Calculated properties

Task: estimate the EV93 result for SnPt2S3Se3 (#156).
Answer: calculated VBM–CBM gap 0.9 eV

Task: estimate the LDA result for alpha-germanium selenide (ε_[010] = -1.5%, uniaxial) (remark: doubtful).
Answer: average electron effective mass 0.24 m0

Task: estimate the PET-OMat-S (machine-learned potential) result for RuTiTaO6 (#102).
Answer: lowest zone-centre optic mode frequency (negative when imaginary) 56.38 cm^-1

Q: What does TPSS give for Ta4Nb3 (#191) (fixed Ta4V3 cell)?
A: The near-Fermi-level density of states (DOS, window half-width ≈ 0.2 eV) is 0.790 states/eV per atom.

Task: estimate the HSE result for MgHg4S2Se3 (#160) (biaxially strained by -2.25% in the (0001) plane, cell otherwise fixed).
Answer: calculated E_g^dir 0.396 eV

Task: estimate the HSE06+D3(BJ) result for 1T-titanium disulfide.
Answer: calculated E_g^dir 1.192 eV

Task: estimate the SevenNet-l3i5 (machine-learned potential) result for BeSiSb2 (Aem2).
Answer: v_t (polycrystal) 2.374 km s⁻¹ and θ_D^el 272.4 K

Task: estimate the GGA-PBEsol result for FeCo3Pd (#2) (ordered P-1 structure with 75% unlike-atom pairs).
Answer: magnetic moment 1.6 μ_B/atom

Q: What does r²SCAN give for Ti3TaCo4Al4 (#25)?
A: The V/N is 14 Å³/atom.

Task: estimate the r2SCAN-L result for Ni2Ir4GaAl (#123) (remark: doubtful).
Answer: formation energy -0.3 eV per atom

Task: estimate the rev-vdW-DF2 result for Ge4SF6 (R3).
Answer: average electron effective mass 0.93 m0

Q: What does r2SCAN+D3(BJ) give for Sc4SSe3Te2 (#160)?
A: The volumetric mass density is 4.587 g/cm³, the average nearest-neighbor distance is 2.691 Å, the a-axis lattice constant is 3.926 Å, the c lattice constant is 57.27 Å and the first-shell ⟨d⟩ at the Sc site is 2.750 Å.

Task: estimate the PET-OMat-S (machine-learned potential) result for RhPt3 (#221) (biaxially strained by +2.4% in the (001) plane, cell otherwise fixed) (remark: without LO-TO splitting).
Answer: top zone-centre optical mode 173 cm^-1

Task: estimate the MACE-MPA-0 (machine-learned potential) result for Y5Se7 (#12) (remark: without LO-TO splitting).
Answer: top zone-centre optical mode 197 cm^-1

Q: What does GGA-PBEsol give for Y3MoO6 (R-3) (remark: doubtful: a missing or small moment may come from starting with too little spin, or none)?
A: The a-axis lattice constant is 9.742 Å, the c lattice constant is 9.410 Å, the volumetric mass density is 5.908 g/cm³ and the average nearest-neighbor distance is 2.114 Å.

Task: estimate the r2SCAN+rVV10 result for AgCo2AlTe4 (#121) (remark: not the ground state; doubtful).
Answer: formation energy 0.0 eV per atom

Q: What does HSE give for Sr2YFeO6 (#225)?
A: The Poisson's ratio (Voigt–Reuss–Hill average) is 0.295, the longitudinal acoustic velocity (polycrystalline average) is 6.798 km s⁻¹, the v_t (polycrystal) is 3.667 km s⁻¹ and the θ_D^el is 519.2 K.

Task: estimate the r²SCAN result for Y4ZnPdAu2Al8 (Cm) (-3% uniaxial strain along [001]).
Answer: V/N 19 Å³/atom

Q: What does GGA-PBEsol give for PdCo2PtGe2 (#38) (at 3 GPa)?
A: The a-axis lattice constant is 5.150 Å, the b is 4.409 Å, the c lattice constant is 6.969 Å, the volumetric mass density is 11.85 g/cm³, the average nearest-neighbor distance is 2.418 Å and the minimum distance from Ge to its nearest neighbors is 2.392 Å.

Q: What does PET-OMat-S (machine-learned potential) give for Ag3AsS4 (silver thioarsenate) (#31) (biaxially strained by +2% in the (100) plane, cell otherwise fixed)?
A: The strain energy is 6.289 meV per atom and the average of the two in-plane principal stresses (tension taken as positive) is 2.068 GPa.

Task: estimate the PET-OMat-S (machine-learned potential) result for Sc3Ag3VTe8 (#166) (at 6 GPa).
Answer: V/N 25 Å³/atom

Q: What does PBEsol+D3(BJ) give for Ga4NP3 (#156) (at 6 GPa)?
A: The calculated VBM–CBM gap is 0.0 eV.

Q: What does rVV10 give for C3HClTe3 (#14)?
A: The average electron effective mass is 0.99 m0.

Q: What does vdW-DF-cx give for Zr6AuBi2 (P-62m)?
A: The V/N is 23 Å³/atom.

Task: estimate the GGA-PBEsol result for Fe6TlSn (#123).
Answer: near-Fermi-level density of states (DOS, window half-width ≈ 0.2 eV) 0.915 states/eV per atom, spin polarisation in the vicinity of the Fermi level -45.52 %, largest single-site spin moment (m_max) 2.557 μ_B, magnetocrystalline anisotropy K per atom (K > 0 for an easy axis) -0.002 meV per atom, MCA energy density (+ easy axis, − easy plane) -0.026 MJ/m³ and element-resolved orbital moment for the most magnetic element 0.070 μ_B

Q: What does rVV10 give for C18H10F2N2O4 (#2)?
A: The lowest zone-centre optic mode frequency (negative when imaginary) is 58.67 cm^-1.

Task: estimate the r²SCAN result for CoPtNi2Si4 (#107) (biaxial ε_∥ = +1.2%, (001) plane).
Answer: near-Fermi-level density of states (DOS, window half-width ≈ 0.2 eV) 0.298 states/eV per atom, strain energy 3.336 meV per atom and average of the two in-plane principal stresses (tension taken as positive) 3.545 GPa

Q: What does LDA give for FePd5 (#65)?
A: The magnetic moment is 0.8 μ_B/atom.

Task: estimate the MACE-MPA-0 (machine-learned potential) result for RhCoInAl (#216).
Answer: formation energy -0.4 eV per atom

Task: estimate the r²SCAN result for TiNiPt2AlGa (Amm2).
Answer: volumetric mass density 11.59 g/cm³ and average nearest-neighbor distance 2.569 Å

Task: estimate the PET-OMat-S (machine-learned potential) result for MnFe4Pt3Pd4 (#47) (applied [100]–[010] shear of +3%) (remark: not the ground state).
Answer: strain energy 4.096 meV per atom and shear stress σ_s 3.053 GPa

Task: estimate the vdW-DF2 result for C5H10N2O5 (#15).
Answer: average electron effective mass 6.29 m0